Relaxed structures from a DFT study of B on Ga's site at the Ga core of the 30° Shockley partial in GaAs (F-43m)

They can include metastable forms and reference structures, such as a clean host or a free molecule. Learned potentials proposed many of the starting structures, and made any amorphous part.

The defect in the dipole's cell (As288BGa287), relaxed in r2SCAN:
576
Lattice="21.4436 -19.6645 0.9696 20.3312 19.6645 -0.8532 0 0 16.0337" pbc="T T T"
As 12.493 9.41 -0.36
Ga 28.738 10.185 -0.268
As 17.198 6.134 -0.184
As 24.156 6.121 -0.151
Ga 19.519 6.942 -0.151
Ga 26.459 6.937 -0.211
As 19.489 9.396 -0.164
As 26.429 9.385 -0.209
Ga 14.828 10.221 -0.233
Ga 21.806 10.207 -0.158
As 14.853 12.684 -0.204
As 21.94 2.854 -0.064
Ga 17.267 3.683 -0.117
Ga 24.255 3.67 -0.083
As 21.806 12.662 -0.122
Ga 17.186 13.493 -0.132
Ga 24.116 13.476 -0.15
As 24.138 15.93 -0.075
Ga 22.037 0.402 0.048
As 17.247 15.949 -0.045
Ga 19.579 16.78 -0.019
As 12.972 -0.46 0.143
Ga 15.217 0.413 0.054
Ga 26.862 -2.855 0.234
Ga 12.989 -2.922 0.289
As 29.293 -6.933 0.401
As 31.637 -3.579 0.393
Ga 10.732 -6.316 0.473
Ga 31.621 -6.062 0.494
As 10.759 -3.905 0.479
As 8.4 -7.037 0.605
Ga 6.102 -2.907 0.721
Ga 33.981 -2.78 0.865
As 6.14 -0.431 0.861
Ga 3.901 0.441 0.967
As 41.218 -0.421 1.1
Ga 38.927 0.415 1.162
As 4.216 2.884 1.204
As 34.138 -0.326 1.282
Ga 6.579 3.686 1.267
As 6.635 6.145 1.369
As 34.521 6.192 1.539
Ga 34.407 3.759 1.562
Ga 8.98 6.932 1.556
Ga 11.328 10.259 1.617
As 11.428 2.808 1.683
As 13.69 6.132 1.721
Ga 29.932 6.919 1.711
As 29.907 9.375 1.718
As 9.584 -0.626 1.765
Ga 13.745 3.675 1.797
As 27.621 6.139 1.785
Ga 16.018 6.949 1.805
As 16 9.406 1.784
As 22.962 9.389 1.842
Ga 18.326 10.216 1.837
Ga 25.272 10.199 1.804
As 25.264 12.65 1.835
As 30.047 -0.399 1.944
As 18.442 2.858 1.91
As 25.441 2.863 1.93
As 32.054 3.101 1.912
Ga 20.757 3.671 1.92
Ga 27.75 3.694 1.869
As 20.683 6.124 1.861
Ga 22.996 6.936 1.852
As 18.339 12.673 1.874
Ga 20.659 13.489 1.893
As 23.237 -0.412 2.05
Ga 25.541 0.412 2.014
As 20.708 15.945 1.977
Ga 23.025 16.774 1.959
As 16.281 -0.417 2.114
Ga 11.767 0.394 2.076
Ga 18.58 0.408 2.07
As 18.722 -16.786 2.208
Ga 21.035 -15.955 2.174
As 21.05 -3.681 2.191
Ga 16.41 -2.871 2.218
Ga 23.364 -2.863 2.193
As 21.104 -13.5 2.251
Ga 16.495 -12.67 2.314
Ga 23.424 -12.682 2.261
As 16.498 -10.222 2.336
As 23.449 -10.225 2.289
Ga 18.808 -9.405 2.292
Ga 25.774 -9.41 2.333
As 18.79 -6.952 2.274
As 25.769 -6.952 2.305
Ga 21.103 -6.134 2.258
As 14.118 -3.711 2.309
As 28.055 -3.67 2.282
Ga 30.372 -2.811 2.32
Ga 14.155 -6.167 2.354
Ga 28.094 -6.127 2.378
Ga 9.558 -3.016 2.409
Ga 32.147 0.691 2.387
As 30.449 -10.255 2.483
Ga 11.874 -9.458 2.472
As 11.862 -7.013 2.499
As 32.792 -6.927 2.535
Ga 7.239 -6.213 2.616
As 7.254 -3.766 2.67
Ga 7.494 0.411 2.747
Ga 35.131 -6.133 2.756
As 35.181 -3.67 2.844
Ga 37.54 -2.882 2.938
As 2.83 -0.424 2.976
Ga 0.544 0.422 3.037
As 37.777 -0.429 3.148
Ga 35.495 0.383 3.246
As 7.794 2.826 3.26
As 35.615 2.866 3.462
Ga 10.169 3.587 3.608
As 10.163 6.073 3.594
Ga 33.333 6.913 3.565
As 12.494 9.409 3.648
B 31.072 3.849 3.696
As 31.048 5.968 3.679
Ga 12.492 6.934 3.699
Ga 28.744 10.206 3.718
As 14.931 2.854 3.845
As 29.092 2.985 3.817
As 17.191 6.127 3.825
Ga 26.467 6.947 3.798
As 19.49 9.395 3.843
As 26.434 9.397 3.797
Ga 14.825 10.228 3.775
Ga 21.808 10.211 3.85
As 14.844 12.692 3.803
As 21.933 2.855 3.933
Ga 17.259 3.672 3.894
Ga 24.239 3.67 3.907
As 24.162 6.124 3.852
Ga 19.514 6.94 3.857
As 21.816 12.668 3.884
Ga 17.177 13.494 3.881
Ga 24.131 13.486 3.857
As 24.181 15.945 3.93
Ga 22.069 0.404 4.041
Ga 28.987 0.461 3.976
As 17.23 15.95 3.974
Ga 19.559 16.778 3.995
As 19.773 -0.418 4.063
As 26.687 -0.366 4.056
Ga 15.059 0.409 4.087
As 22.176 -16.781 4.174
Ga 17.576 -15.956 4.229
Ga 24.507 -15.952 4.185
As 17.577 -3.698 4.217
As 24.554 -3.666 4.219
Ga 19.88 -2.871 4.184
As 12.734 -0.438 4.198
As 17.64 -13.499 4.299
As 24.582 -13.497 4.269
Ga 19.95 -12.678 4.264
Ga 26.914 -12.683 4.332
As 19.968 -10.221 4.292
Ga 22.285 -9.401 4.289
As 15.318 -6.988 4.341
As 22.275 -6.944 4.271
Ga 17.623 -6.154 4.28
Ga 24.597 -6.126 4.294
Ga 12.941 -2.889 4.3
Ga 26.876 -2.825 4.251
As 13.02 -10.3 4.439
As 26.95 -10.221 4.351
Ga 15.325 -9.446 4.352
As 29.299 -6.928 4.408
As 31.657 -3.574 4.398
Ga 29.284 -9.403 4.46
Ga 10.673 -6.151 4.488
Ga 31.629 -6.058 4.5
As 10.639 -3.67 4.501
As 8.389 -7.009 4.604
Ga 6.171 -2.908 4.723
As 6.415 -0.442 4.818
Ga 32.239 0.69 4.849
Ga 34.028 -2.817 4.855
Ga 4.088 0.415 4.939
As 41.145 -0.422 5.129
Ga 38.857 0.419 5.203
As 4.244 2.873 5.203
As 34.357 -0.395 5.28
Ga 6.594 3.676 5.261
As 32.097 3.093 5.401
Ga 34.445 3.762 5.444
As 6.645 6.138 5.365
As 34.535 6.196 5.546
Ga 8.985 6.931 5.558
Ga 11.327 10.26 5.624
As 11.386 2.785 5.714
As 13.677 6.115 5.734
Ga 29.927 6.926 5.67
As 29.905 9.38 5.689
Ga 13.725 3.651 5.815
Ga 27.748 3.695 5.789
As 27.618 6.141 5.797
Ga 16.01 6.939 5.812
As 15.996 9.399 5.789
As 22.961 9.387 5.849
Ga 18.324 10.211 5.844
Ga 25.27 10.194 5.812
As 25.258 12.644 5.849
As 18.447 2.858 5.915
As 25.434 2.865 5.895
Ga 20.761 3.671 5.924
As 20.685 6.124 5.867
Ga 22.997 6.935 5.855
As 18.341 12.667 5.878
Ga 20.662 13.488 5.896
As 30.262 -0.332 5.962
Ga 18.598 0.408 6.039
Ga 25.502 0.414 6.039
As 20.715 15.945 5.975
Ga 23.032 16.781 5.952
As 16.306 -0.422 6.059
As 23.21 -0.414 6.071
As 18.703 -16.783 6.222
Ga 21.022 -15.953 6.189
As 21.047 -3.681 6.203
Ga 16.412 -2.876 6.209
Ga 23.36 -2.864 6.201
As 21.098 -13.498 6.261
Ga 16.502 -12.663 6.317
Ga 23.419 -12.674 6.271
As 16.501 -10.217 6.348
As 23.45 -10.217 6.297
Ga 18.81 -9.402 6.301
Ga 25.777 -9.401 6.342
As 18.789 -6.95 6.287
As 25.779 -6.941 6.313
Ga 14.159 -6.171 6.345
Ga 21.102 -6.134 6.268
As 14.12 -3.716 6.284
As 28.084 -3.646 6.288
Ga 30.408 -2.77 6.321
Ga 11.626 0.383 6.272
Ga 11.874 -9.462 6.437
As 11.865 -7.018 6.434
Ga 28.108 -6.111 6.383
As 30.45 -10.256 6.489
As 32.789 -6.928 6.545
Ga 7.232 -6.225 6.633
Ga 9.524 -3.014 6.625
As 7.227 -3.783 6.716
Ga 35.127 -6.136 6.773
As 35.17 -3.674 6.875
As 2.867 -0.417 6.915
Ga 7.35 0.431 6.949
Ga 37.521 -2.871 6.959
Ga 0.575 0.422 6.992
As 37.696 -0.411 7.203
As 9.516 -0.619 7.255
Ga 35.4 0.45 7.34
As 7.755 2.852 7.289
As 35.535 2.908 7.454
Ga 10.147 3.604 7.631
Ga 31.086 3.736 7.594
As 10.154 6.083 7.605
Ga 33.372 6.994 7.568
As 31.072 6.181 7.678
Ga 12.488 6.936 7.708
As 12.493 9.41 7.656
Ga 28.738 10.185 7.711
As 28.821 2.89 7.832
As 17.197 6.135 7.832
Ga 26.46 6.935 7.811
As 26.43 9.383 7.804
Ga 14.828 10.221 7.782
As 14.852 12.683 7.809
Ga 29.004 0.447 7.917
As 14.952 2.853 7.851
As 21.939 2.855 7.935
Ga 17.267 3.683 7.897
Ga 24.253 3.671 7.899
As 24.156 6.122 7.861
Ga 19.518 6.943 7.864
As 19.489 9.396 7.853
Ga 21.806 10.208 7.858
As 21.805 12.663 7.895
Ga 17.186 13.492 7.884
Ga 24.116 13.476 7.866
As 24.137 15.931 7.942
As 26.705 -0.406 8.032
As 17.248 15.947 7.971
Ga 19.579 16.78 7.998
As 19.733 -0.412 8.079
Ga 15.217 0.413 8.069
Ga 22.036 0.403 8.057
As 22.183 -16.783 8.173
Ga 17.532 -15.958 8.231
Ga 24.514 -15.955 8.183
As 17.565 -3.684 8.227
As 24.545 -3.681 8.224
Ga 19.87 -2.864 8.193
As 12.971 -0.459 8.158
As 17.629 -13.502 8.31
As 24.584 -13.5 8.268
Ga 19.942 -12.683 8.274
Ga 26.919 -12.694 8.333
As 19.965 -10.226 8.3
Ga 22.282 -9.408 8.299
As 22.272 -6.952 8.278
Ga 17.62 -6.138 8.289
Ga 24.593 -6.136 8.301
Ga 12.989 -2.922 8.303
Ga 26.865 -2.853 8.253
As 13.029 -10.222 8.447
As 26.95 -10.229 8.356
Ga 15.337 -9.411 8.362
As 15.314 -6.96 8.352
As 29.294 -6.933 8.417
As 31.644 -3.583 8.412
Ga 29.282 -9.408 8.466
Ga 10.732 -6.316 8.484
Ga 31.623 -6.064 8.511
As 10.759 -3.905 8.492
As 8.4 -7.037 8.602
Ga 6.102 -2.907 8.737
Ga 33.999 -2.805 8.881
As 6.138 -0.431 8.877
Ga 3.9 0.441 8.984
As 41.216 -0.42 9.116
Ga 38.925 0.415 9.178
As 4.212 2.884 9.222
As 34.158 -0.365 9.302
Ga 6.576 3.685 9.285
As 6.633 6.143 9.386
Ga 34.472 3.746 9.522
As 32.174 2.995 9.648
As 34.523 6.188 9.554
Ga 8.979 6.93 9.573
Ga 11.327 10.256 9.634
As 11.429 2.808 9.7
As 13.69 6.132 9.738
Ga 29.911 6.989 9.691
As 29.896 9.427 9.71
As 9.584 -0.627 9.781
Ga 13.747 3.675 9.815
As 27.624 6.134 9.806
Ga 16.019 6.949 9.822
As 16 9.406 9.801
Ga 25.275 10.199 9.818
As 25.266 12.65 9.85
As 18.445 2.859 9.923
As 25.39 2.855 9.923
Ga 20.762 3.672 9.929
Ga 27.685 3.68 9.86
As 20.683 6.124 9.876
Ga 22.996 6.934 9.867
As 22.964 9.388 9.857
Ga 18.327 10.216 9.855
As 18.338 12.672 9.892
Ga 20.659 13.489 9.911
As 30.045 -0.409 9.974
Ga 25.523 0.403 10.023
As 20.707 15.945 9.995
Ga 23.024 16.774 9.976
As 16.282 -0.414 10.129
As 23.223 -0.419 10.062
Ga 11.767 0.394 10.092
Ga 18.582 0.41 10.083
As 18.696 -16.785 10.214
Ga 21.016 -15.958 10.187
As 21.045 -3.684 10.206
Ga 16.412 -2.867 10.232
Ga 23.358 -2.87 10.207
As 21.098 -13.503 10.268
Ga 16.493 -12.669 10.33
Ga 23.419 -12.686 10.278
As 23.446 -10.229 10.305
Ga 18.81 -9.405 10.307
Ga 25.771 -9.415 10.349
As 18.79 -6.952 10.29
As 25.766 -6.957 10.322
Ga 21.102 -6.137 10.273
As 14.119 -3.704 10.323
As 28.053 -3.679 10.3
Ga 30.373 -2.821 10.338
As 16.501 -10.219 10.353
Ga 14.157 -6.159 10.369
Ga 28.092 -6.135 10.394
Ga 9.559 -3.017 10.423
Ga 32.168 0.667 10.392
As 30.447 -10.258 10.5
Ga 11.879 -9.444 10.484
As 11.864 -7.001 10.512
As 32.792 -6.933 10.552
Ga 7.242 -6.218 10.624
As 7.255 -3.77 10.683
Ga 35.134 -6.147 10.774
Ga 7.494 0.409 10.764
As 35.188 -3.69 10.862
Ga 37.543 -2.888 10.956
As 2.827 -0.424 10.993
Ga 0.54 0.421 11.054
As 37.784 -0.434 11.166
Ga 35.501 0.367 11.265
As 7.794 2.824 11.277
As 35.597 2.856 11.481
Ga 10.169 3.585 11.625
As 10.163 6.072 11.611
Ga 33.378 6.988 11.579
Ga 31.082 3.833 11.709
As 31.053 6.25 11.696
Ga 12.492 6.932 11.716
As 12.493 9.407 11.666
Ga 28.74 10.218 11.735
As 17.193 6.128 11.842
Ga 26.466 6.947 11.814
As 26.434 9.397 11.813
Ga 14.825 10.225 11.794
As 14.844 12.688 11.826
As 14.935 2.856 11.863
As 21.925 2.854 11.949
As 28.84 2.855 11.852
Ga 17.265 3.673 11.911
Ga 24.226 3.67 11.923
As 24.161 6.124 11.869
Ga 19.516 6.939 11.874
As 19.492 9.394 11.86
Ga 21.811 10.209 11.867
As 21.819 12.666 11.901
Ga 17.177 13.492 11.9
Ga 24.134 13.485 11.873
As 24.183 15.944 11.947
Ga 28.911 0.375 11.994
As 17.229 15.948 11.995
Ga 19.558 16.777 12.014
As 19.77 -0.416 12.079
As 26.626 -0.425 12.072
Ga 15.062 0.411 12.104
Ga 22.065 0.403 12.057
As 22.16 -16.781 12.189
Ga 17.559 -15.964 12.25
Ga 24.496 -15.955 12.201
As 17.579 -3.689 12.234
As 24.53 -3.693 12.235
Ga 19.881 -2.868 12.201
As 12.736 -0.436 12.215
As 17.632 -13.505 12.317
As 24.577 -13.5 12.286
Ga 19.942 -12.684 12.281
Ga 26.911 -12.687 12.349
As 19.962 -10.227 12.309
Ga 22.279 -9.411 12.306
As 22.264 -6.957 12.287
Ga 17.632 -6.141 12.296
Ga 24.585 -6.146 12.311
Ga 12.943 -2.885 12.317
Ga 26.847 -2.868 12.268
As 26.947 -10.225 12.367
Ga 15.349 -9.412 12.369
As 15.329 -6.963 12.358
As 29.297 -6.934 12.425
As 31.658 -3.583 12.416
As 13.051 -10.242 12.455
Ga 29.282 -9.407 12.476
Ga 10.674 -6.146 12.505
Ga 31.627 -6.066 12.517
As 10.64 -3.666 12.517
As 8.388 -7 12.621
Ga 6.175 -2.915 12.739
As 6.415 -0.447 12.835
Ga 34.036 -2.842 12.873
Ga 32.253 0.666 12.881
Ga 4.088 0.413 12.955
As 41.144 -0.422 13.148
Ga 38.855 0.418 13.223
As 4.242 2.871 13.216
As 34.371 -0.429 13.294
Ga 6.592 3.675 13.276
As 6.644 6.137 13.382
Ga 34.494 3.751 13.512
As 34.531 6.192 13.563
Ga 8.985 6.93 13.574
Ga 11.327 10.259 13.642
As 11.387 2.785 13.731
As 32.214 2.978 13.7
Ga 29.905 6.997 13.723
As 29.893 9.433 13.731
Ga 13.727 3.651 13.832
Ga 27.676 3.683 13.838
As 13.678 6.115 13.751
As 27.618 6.137 13.812
Ga 16.011 6.938 13.83
As 15.997 9.398 13.808
Ga 25.273 10.195 13.83
As 18.451 2.859 13.936
As 25.383 2.855 13.935
Ga 20.767 3.671 13.949
As 20.686 6.123 13.886
Ga 22.998 6.932 13.875
As 22.963 9.385 13.868
Ga 18.326 10.21 13.861
As 25.259 12.644 13.867
As 18.342 12.667 13.896
Ga 20.663 13.487 13.913
As 30.242 -0.351 13.961
As 20.716 15.944 13.992
Ga 23.033 16.78 13.969
As 16.308 -0.42 14.078
As 23.195 -0.423 14.091
Ga 18.601 0.409 14.059
Ga 25.484 0.401 14.062
Ga 21.009 -15.956 14.21
As 21.041 -3.686 14.221
Ga 16.414 -2.872 14.227
Ga 23.352 -2.872 14.22
As 18.686 -16.783 14.25
As 21.094 -13.501 14.279
Ga 16.498 -12.666 14.336
Ga 23.415 -12.678 14.289
As 23.447 -10.222 14.315
Ga 18.81 -9.404 14.319
As 18.787 -6.952 14.305
As 25.774 -6.948 14.331
Ga 21.099 -6.139 14.286
As 14.122 -3.71 14.302
As 28.074 -3.66 14.303
Ga 30.398 -2.782 14.333
Ga 11.627 0.382 14.289
As 16.502 -10.217 14.365
Ga 25.774 -9.407 14.36
Ga 14.163 -6.163 14.364
Ga 28.103 -6.121 14.4
As 30.449 -10.258 14.507
Ga 11.878 -9.448 14.459
As 11.867 -7.007 14.454
As 32.788 -6.929 14.563
Ga 9.526 -3.015 14.644
Ga 7.235 -6.231 14.658
As 7.229 -3.787 14.736
Ga 35.126 -6.137 14.797
As 35.166 -3.676 14.904
As 2.868 -0.417 14.932
Ga 37.518 -2.871 14.978
Ga 0.577 0.421 15.01
Ga 7.351 0.43 14.964
As 37.694 -0.411 15.223
As 9.517 -0.62 15.273
As 7.756 2.851 15.304
Ga 35.399 0.457 15.352
As 35.542 2.912 15.536
Ga 10.148 3.604 15.647
As 10.154 6.084 15.622
Ga 33.37 6.994 15.586
As 31.07 6.182 15.695
Ga 12.488 6.936 15.725
Ga 31.084 3.738 15.78
Ga 28.999 0.442 15.922
As 14.953 2.852 15.869
As 28.816 2.886 15.85
As 26.701 -0.408 16.047
As 19.733 -0.413 16.1
As 22.185 -16.783 16.188
Ga 24.516 -15.956 16.198
As 17.565 -3.684 16.246
As 24.542 -3.683 16.242
Ga 19.87 -2.865 16.212
Ga 17.537 -15.957 16.283
As 17.63 -13.501 16.329
As 24.584 -13.5 16.285
Ga 19.943 -12.683 16.293
As 19.965 -10.226 16.319
Ga 22.282 -9.408 16.317
As 22.271 -6.953 16.296
Ga 17.62 -6.138 16.307
Ga 24.592 -6.137 16.318
Ga 26.919 -12.694 16.35
As 26.95 -10.229 16.374
Ga 15.337 -9.412 16.378
As 15.314 -6.96 16.37
As 13.028 -10.222 16.465
Ga 29.282 -9.408 16.484
